Relaxed structures from a DFT study of SiCl3CH3 adsorbed on Mo/Si-terminated tetragonal MoSi2(110)

They can include metastable forms and reference structures, such as a clean host or a free molecule. Learned potentials proposed many of the starting structures, and made any amorphous part.

A slab (CCl3H3Mo28Si57), relaxed in rev-vdW-DF2 with the first 42 atoms held:
92
Lattice="12.0174 0 0 -6.0044 10.4182 0 0 0 25" pbc="T T F"
Si 10.746 0.245 6
Mo 8.155 0.744 6
Si 5.564 1.243 6
Si 3.021 1.733 6
Mo 0.43 2.232 6
Si 9.857 2.732 6
Si 7.314 3.222 6
Mo 4.723 3.721 6
Si 2.132 4.22 6
Si -0.411 4.71 6
Mo -3.002 5.209 6
Si 6.424 5.708 6
Si 3.881 6.198 6
Mo 1.29 6.697 6
Si -1.301 7.197 6
Si -3.844 7.686 6
Mo 5.583 8.186 6
Si 2.992 8.685 6
Si 0.449 9.175 6
Mo -2.142 9.674 6
Si -4.733 10.173 6
Mo 0 0 8.274
Si 9.426 0.499 8.274
Si 6.884 0.989 8.274
Mo 4.293 1.488 8.274
Si 1.702 1.988 8.274
Si -0.841 2.477 8.274
Mo 8.585 2.977 8.274
Si 5.994 3.476 8.274
Si 3.451 3.966 8.274
Mo 0.86 4.465 8.274
Si -1.731 4.964 8.274
Si 7.744 5.454 8.274
Mo 5.153 5.953 8.274
Si 2.562 6.452 8.274
Si 0.019 6.942 8.274
Mo -2.572 7.441 8.274
Si 6.854 7.941 8.274
Si 4.312 8.431 8.274
Mo 1.721 8.93 8.274
Si -0.871 9.429 8.274
Si -3.413 9.919 8.274
Mo 8.153 0.728 10.535
Mo 0.433 2.249 10.534
Mo 4.724 3.72 10.517
Mo -3.002 5.208 10.519
Si 3.895 6.196 10.544
Mo 1.29 6.697 10.509
Si -1.312 7.198 10.546
Mo 5.583 8.186 10.518
Mo -2.143 9.675 10.518
Si 10.748 0.247 10.574
Si 5.565 1.241 10.574
Si 3.021 1.735 10.573
Si 9.855 2.729 10.575
Si 7.315 3.217 10.572
Si 2.134 4.22 10.573
Si -0.414 4.709 10.572
Si 6.43 5.706 10.57
Si -3.851 7.689 10.566
Si 2.994 8.685 10.573
Si 0.446 9.175 10.572
Si -4.734 10.178 10.572
Mo 0.001 0.009 12.727
Mo 4.292 1.488 12.726
Mo 8.584 2.967 12.727
Mo 5.155 5.953 12.715
Si 2.593 6.443 12.723
Si -0.001 6.949 12.726
Mo -2.578 7.442 12.708
Si 9.4 0.501 12.845
Si 6.91 0.987 12.843
Si 1.676 1.992 12.841
Si -0.815 2.476 12.844
Si 5.972 3.478 12.832
Si 3.49 3.959 12.827
Mo 0.87 4.513 12.757
Si -1.769 4.965 12.833
Si 7.774 5.447 12.834
Si 6.825 7.946 12.834
Si 4.352 8.433 12.828
Mo 1.713 8.88 12.758
Si -0.909 9.431 12.83
Si -3.393 9.915 12.832
H -1.419 7.227 15.295
Cl 1.158 4.938 15.574
Cl 1.833 8.378 15.57
C -1.081 7.163 16.345
Si 0.726 6.809 16.416
H -1.635 6.356 16.847
H -1.29 8.121 16.842
Cl 1.412 6.677 18.341

A slab (CCl3H3Mo28Si57), relaxed in rev-vdW-DF2 with the first 42 atoms held:
92
Lattice="12.0174 0 0 -6.0044 10.4182 0 0 0 25" pbc="T T F"
Si 10.746 0.245 6
Mo 8.155 0.744 6
Si 5.564 1.243 6
Si 3.021 1.733 6
Mo 0.43 2.232 6
Si 9.857 2.732 6
Si 7.314 3.222 6
Mo 4.723 3.721 6
Si 2.132 4.22 6
Si -0.411 4.71 6
Mo -3.002 5.209 6
Si 6.424 5.708 6
Si 3.881 6.198 6
Mo 1.29 6.697 6
Si -1.301 7.197 6
Si -3.844 7.686 6
Mo 5.583 8.186 6
Si 2.992 8.685 6
Si 0.449 9.175 6
Mo -2.142 9.674 6
Si -4.733 10.173 6
Mo 0 0 8.274
Si 9.426 0.499 8.274
Si 6.884 0.989 8.274
Mo 4.293 1.488 8.274
Si 1.702 1.988 8.274
Si -0.841 2.477 8.274
Mo 8.585 2.977 8.274
Si 5.994 3.476 8.274
Si 3.451 3.966 8.274
Mo 0.86 4.465 8.274
Si -1.731 4.964 8.274
Si 7.744 5.454 8.274
Mo 5.153 5.953 8.274
Si 2.562 6.452 8.274
Si 0.019 6.942 8.274
Mo -2.572 7.441 8.274
Si 6.854 7.941 8.274
Si 4.312 8.431 8.274
Mo 1.721 8.93 8.274
Si -0.871 9.429 8.274
Si -3.413 9.919 8.274
Mo 8.155 0.743 10.515
Mo 0.43 2.232 10.517
Mo 4.723 3.723 10.514
Mo -3 5.22 10.529
Mo 1.291 6.697 10.519
Mo 5.581 8.185 10.518
Mo -2.144 9.664 10.526
Si 10.744 0.246 10.569
Si 5.566 1.245 10.566
Si 3.021 1.735 10.566
Si 9.856 2.731 10.568
Si 7.314 3.221 10.567
Si 2.132 4.219 10.569
Si -0.41 4.71 10.569
Si 6.422 5.707 10.567
Si 3.88 6.197 10.57
Si -1.298 7.197 10.577
Si -3.846 7.687 10.576
Si 2.993 8.685 10.571
Si 0.452 9.175 10.566
Si -4.735 10.174 10.566
Mo -0.002 0.001 12.72
Mo 4.294 1.488 12.713
Mo 8.584 2.978 12.719
Mo 0.86 4.461 12.722
Mo 5.152 5.948 12.723
Mo 1.721 8.932 12.722
Si 9.401 0.5 12.827
Si 6.909 0.989 12.83
Si 1.68 1.988 12.828
Si -0.817 2.475 12.828
Si 5.969 3.474 12.827
Si 3.473 3.962 12.823
Si -1.753 4.945 12.82
Si 7.756 5.432 12.815
Si 2.539 6.454 12.831
Si 0.059 6.936 12.826
Mo -2.573 7.449 12.767
Si 6.815 7.943 12.819
Si 4.336 8.428 12.832
Si -0.883 9.449 12.805
Si -3.388 9.938 12.811
Cl -2.584 7.18 15.464
H 4.772 0.014 15.572
Cl -4.463 9.851 16.273
C -1.247 9.957 16.566
Si -2.723 8.863 16.721
H -0.323 9.375 16.698
H 4.71 0.321 17.338
Cl -2.881 8.071 18.605

A slab (CCl3H3Mo28Si57), relaxed in rev-vdW-DF2 with the first 42 atoms held:
92
Lattice="12.0174 0 0 -6.0044 10.4182 0 0 0 25" pbc="T T F"
Si 10.746 0.245 6
Mo 8.155 0.744 6
Si 5.564 1.243 6
Si 3.021 1.733 6
Mo 0.43 2.232 6
Si 9.857 2.732 6
Si 7.314 3.222 6
Mo 4.723 3.721 6
Si 2.132 4.22 6
Si -0.411 4.71 6
Mo -3.002 5.209 6
Si 6.424 5.708 6
Si 3.881 6.198 6
Mo 1.29 6.697 6
Si -1.301 7.197 6
Si -3.844 7.686 6
Mo 5.583 8.186 6
Si 2.992 8.685 6
Si 0.449 9.175 6
Mo -2.142 9.674 6
Si -4.733 10.173 6
Mo 0 0 8.274
Si 9.426 0.499 8.274
Si 6.884 0.989 8.274
Mo 4.293 1.488 8.274
Si 1.702 1.988 8.274
Si -0.841 2.477 8.274
Mo 8.585 2.977 8.274
Si 5.994 3.476 8.274
Si 3.451 3.966 8.274
Mo 0.86 4.465 8.274
Si -1.731 4.964 8.274
Si 7.744 5.454 8.274
Mo 5.153 5.953 8.274
Si 2.562 6.452 8.274
Si 0.019 6.942 8.274
Mo -2.572 7.441 8.274
Si 6.854 7.941 8.274
Si 4.312 8.431 8.274
Mo 1.721 8.93 8.274
Si -0.871 9.429 8.274
Si -3.413 9.919 8.274
Mo 8.154 0.759 10.522
Mo 4.724 3.717 10.512
Mo 9.011 5.199 10.52
Mo 1.293 6.69 10.521
Mo 5.589 8.19 10.52
Mo -2.137 9.675 10.511
Si 10.755 0.246 10.577
Si 5.565 1.243 10.57
Si 3.023 1.732 10.562
Mo 0.432 2.232 10.552
Si 9.854 2.732 10.601
Si 7.305 3.224 10.572
Si 2.14 4.222 10.574
Si -0.401 4.706 10.576
Si 6.426 5.707 10.562
Si 3.879 6.196 10.566
Si -1.297 7.198 10.56
Si -3.843 7.687 10.567
Si 2.994 8.684 10.554
Si 0.45 9.176 10.559
Si -4.726 10.168 10.572
Mo 4.284 1.482 12.721
Mo 5.158 5.952 12.71
Mo -2.566 7.435 12.713
Mo 1.727 8.941 12.703
Si 9.403 0.487 12.771
Si 6.894 0.971 12.821
Si 1.695 1.988 12.796
Mo 8.57 2.982 12.78
Si 5.961 3.471 12.829
Si 3.49 3.967 12.82
Mo 0.868 4.499 12.776
Si -1.748 4.979 12.767
Si 7.763 5.479 12.818
Si 2.546 6.482 12.822
Si 0.045 6.979 12.812
Si 6.833 7.914 12.823
Si 4.322 8.398 12.809
Si -0.891 9.434 12.821
Si -3.385 9.905 12.81
Mo 6.009 10.383 12.771
Si -0.833 2.48 13.003
Cl 11.764 0.2 15.309
Cl 0.539 4.391 15.315
Si -0.89 2.492 15.424
Cl 8.861 2.924 15.37
C -0.787 2.469 17.305
H 0.249 2.272 17.616
H 10.579 1.679 17.702
H -1.104 3.442 17.705

A slab (CCl3H3Mo28Si57), relaxed in rev-vdW-DF2 with the first 42 atoms held:
92
Lattice="12.0174 0 0 -6.0044 10.4182 0 0 0 25" pbc="T T F"
Si 10.746 0.245 6
Mo 8.155 0.744 6
Si 5.564 1.243 6
Si 3.021 1.733 6
Mo 0.43 2.232 6
Si 9.857 2.732 6
Si 7.314 3.222 6
Mo 4.723 3.721 6
Si 2.132 4.22 6
Si -0.411 4.71 6
Mo -3.002 5.209 6
Si 6.424 5.708 6
Si 3.881 6.198 6
Mo 1.29 6.697 6
Si -1.301 7.197 6
Si -3.844 7.686 6
Mo 5.583 8.186 6
Si 2.992 8.685 6
Si 0.449 9.175 6
Mo -2.142 9.674 6
Si -4.733 10.173 6
Mo 0 0 8.274
Si 9.426 0.499 8.274
Si 6.884 0.989 8.274
Mo 4.293 1.488 8.274
Si 1.702 1.988 8.274
Si -0.841 2.477 8.274
Mo 8.585 2.977 8.274
Si 5.994 3.476 8.274
Si 3.451 3.966 8.274
Mo 0.86 4.465 8.274
Si -1.731 4.964 8.274
Si 7.744 5.454 8.274
Mo 5.153 5.953 8.274
Si 2.562 6.452 8.274
Si 0.019 6.942 8.274
Mo -2.572 7.441 8.274
Si 6.854 7.941 8.274
Si 4.312 8.431 8.274
Mo 1.721 8.93 8.274
Si -0.871 9.429 8.274
Si -3.413 9.919 8.274
Mo 8.156 0.746 10.517
Mo 0.433 2.243 10.526
Mo 4.723 3.722 10.519
Mo -3.003 5.209 10.518
Mo 1.288 6.686 10.529
Mo 5.582 8.184 10.514
Mo -2.142 9.674 10.515
Si 10.745 0.243 10.566
Si 5.565 1.243 10.57
Si 3.024 1.733 10.566
Si 9.854 2.732 10.566
Si 7.311 3.221 10.57
Si 2.134 4.219 10.577
Si -0.414 4.71 10.576
Si 6.425 5.71 10.571
Si 3.883 6.199 10.568
Si -1.302 7.197 10.568
Si -3.844 7.688 10.569
Si 2.992 8.686 10.567
Si 0.45 9.176 10.567
Si -4.732 10.171 10.565
Mo 0 0 12.713
Mo 4.293 1.486 12.721
Mo 8.583 2.975 12.719
Mo 5.154 5.959 12.723
Mo -2.571 7.444 12.722
Mo 1.721 8.929 12.719
Si 9.403 0.499 12.83
Si 6.908 0.986 12.825
Si 1.682 1.967 12.806
Si -0.823 2.455 12.811
Si 5.97 3.479 12.833
Si 3.492 3.964 12.825
Mo 0.856 4.458 12.767
Si -1.769 4.968 12.819
Si 7.768 5.452 12.831
Si 2.547 6.473 12.819
Si 0.039 6.965 12.816
Si 6.832 7.945 12.824
Si 4.336 8.433 12.828
Si -0.893 9.433 12.827
Si -3.39 9.917 12.828
Cl 0.959 4.707 15.461
H 0.982 1.184 15.574
Cl 10.227 2.94 16.268
C 1.148 1.631 16.567
H 2.223 1.823 16.697
Si 0.193 3.201 16.719
H 0.81 0.927 17.341
Cl 0.343 3.996 18.603

A slab (CCl3H3Mo28Si57), relaxed in rev-vdW-DF2 with the first 42 atoms held:
92
Lattice="12.0174 0 0 -6.0044 10.4182 0 0 0 25" pbc="T T F"
Si 10.746 0.245 6
Mo 8.155 0.744 6
Si 5.564 1.243 6
Si 3.021 1.733 6
Mo 0.43 2.232 6
Si 9.857 2.732 6
Si 7.314 3.222 6
Mo 4.723 3.721 6
Si 2.132 4.22 6
Si -0.411 4.71 6
Mo -3.002 5.209 6
Si 6.424 5.708 6
Si 3.881 6.198 6
Mo 1.29 6.697 6
Si -1.301 7.197 6
Si -3.844 7.686 6
Mo 5.583 8.186 6
Si 2.992 8.685 6
Si 0.449 9.175 6
Mo -2.142 9.674 6
Si -4.733 10.173 6
Mo 0 0 8.274
Si 9.426 0.499 8.274
Si 6.884 0.989 8.274
Mo 4.293 1.488 8.274
Si 1.702 1.988 8.274
Si -0.841 2.477 8.274
Mo 8.585 2.977 8.274
Si 5.994 3.476 8.274
Si 3.451 3.966 8.274
Mo 0.86 4.465 8.274
Si -1.731 4.964 8.274
Si 7.744 5.454 8.274
Mo 5.153 5.953 8.274
Si 2.562 6.452 8.274
Si 0.019 6.942 8.274
Mo -2.572 7.441 8.274
Si 6.854 7.941 8.274
Si 4.312 8.431 8.274
Mo 1.721 8.93 8.274
Si -0.871 9.429 8.274
Si -3.413 9.919 8.274
Mo 8.152 0.733 10.529
Mo 0.429 2.231 10.514
Mo 4.722 3.721 10.517
Mo -3.002 5.21 10.515
Mo 1.293 6.707 10.526
Mo 5.584 8.187 10.518
Mo -2.142 9.674 10.519
Si 10.748 0.246 10.567
Si 5.562 1.244 10.569
Si 3.02 1.734 10.569
Si 9.856 2.733 10.567
Si 7.314 3.223 10.568
Si 2.132 4.218 10.566
Si -0.413 4.708 10.566
Si 6.426 5.707 10.57
Si 3.883 6.198 10.566
Si -1.304 7.197 10.566
Si -3.845 7.686 10.571
Si 2.994 8.684 10.576
Si 0.447 9.175 10.577
Si -4.732 10.175 10.57
Mo 0.001 0.005 12.723
Mo 4.292 1.492 12.722
Mo 8.585 2.975 12.719
Mo 0.859 4.465 12.713
Mo 5.154 5.952 12.72
Mo -2.573 7.439 12.722
Si 9.414 0.521 12.815
Si 6.905 1.008 12.82
Si 1.679 1.991 12.823
Si -0.816 2.479 12.827
Si 5.97 3.478 12.828
Si 3.473 3.966 12.828
Si -1.756 4.964 12.83
Si 7.769 5.453 12.827
Si 2.536 6.433 12.812
Si 0.031 6.922 12.805
Si 6.829 7.944 12.832
Si 4.35 8.428 12.819
Mo 1.721 8.922 12.767
Si -0.911 9.435 12.825
Si -3.39 9.917 12.831
Cl 1.728 9.193 15.463
H 0.384 5.936 15.573
Cl 3.613 6.527 16.276
C 0.397 6.412 16.567
H -0.529 6.992 16.698
Si 1.87 7.511 16.721
H 0.446 5.631 17.34
Cl 2.023 8.304 18.606
